First-principles data

monoclinic ZrO2 (space group P21/c, monoclinic), complex of a Ge-on-Zr substitution and an Y-on-Zr substitution, ground-state structure at each charge state q; DD-r2SCAN (remark: not checked against measurements); min eig(Pij), elastic dipole tensor, q = -1, EF − E_VBM = 0 (positive for expansion): -8.7 eV; intermediate principal value of the elastic dipole tensor (positive = expansive) for charge state -1, Fermi level at the VBM: 3.6 eV; largest elastic dipole eigenvalue at charge -1, Fermi energy at the valence-band maximum (positive if the lattice expands): 11.1 eV
amorphous multicomponent oxide with In, Ga and Zn cations in a mole ratio of 1:4:1, O atom (bonded to 3 Ga; 2.97 Å from the defect) at an O vacancy (charge +2; the missing O was bonded to 3 Ga; nearest metals Ga at 2.3 Å, Ga at 2.3 Å, Ga at 2.9 Å, Zn at 3.0 Å and Ga at 3.0 Å); LAK on r2SCAN geometries (remark: such values missed their lab check; a learned potential made the glass; includes a lasting rearrangement of the glass); ¹⁷O NMR quadrupolar coupling parameter C_Q: 5.60 MHz
pre-reaction complex of the gas-phase protolysis W(NH2)3Cl3 + NH3 → W(NH2)4Cl2 + HCl, singlet state; ωB97M-V//ωB97X-D3(BJ) (remark: not checked against measurements); enthalpy relative to the separated reactants at 298 K: -36.0 kJ/mol
amorphous In-Ga-O with In:Ga = 1:5, Ga atom (bonded to 4 O; to 5 O without the defect; 2.93 Å from the defect) at interstitial H (charge +1; as a hydroxyl; nearest metals Ga at 2.4 Å, Ga at 2.6 Å, Ga at 2.9 Å, Ga at 2.9 Å and In at 3.1 Å); r2SCAN meta-GGA (remark: such values missed their lab check; a learned potential made the glass; includes a lasting rearrangement of the glass); ⁷¹Ga quadrupole coupling constant (C_Q): 22.9 MHz; asymmetry parameter η of the electric field gradient tensor: 0.88